{"compound": "SrAs", "space_group": "#71", "method": "r2SCAN+rVV10", "energy of formation [eV per atom]": -1.2}
{"compound": "V₂AlC (vanadium aluminum carbide)", "space_group": "#160", "method": "r2SCAN meta-GGA", "bulk modulus [GPa]": 186, "measured": "V2AlC (MAX phase, P63/mmc): bulk modulus = 201 GPa"}
{"compound": "Sc₃CuZn₂", "space_group": "#65", "method": "r2SCAN meta-GGA", "electrons per atom (filled shells, Sc 3d)": 2.1, "band centre from the Fermi level (filled shells, Sc 3d) [eV]": -1.69, "electrons per atom (filled shells, Cu 3d)": 9.7, "band centre from the Fermi level (filled shells, Cu 3d) [eV]": -3.29, "electrons per atom (filled shells, Zn 3d)": 9.9, "band centre from the Fermi level (filled shells, Zn 3d) [eV]": -7.28}
{"compound": "LaAg₄In₈", "space_group": "#139", "method": "r2SCAN meta-GGA", "remark": "metallic, and in good metals electrons carry most of the heat", "bulk over shear modulus": 3.52, "longitudinal sound speed [km/s]": 3.26, "transverse sound speed [km/s]": 1.48, "mean sound speed [km/s]": 1.67, "Debye temperature [K]": 175, "minimum lattice thermal conductivity [W/(m K)]": 0.43}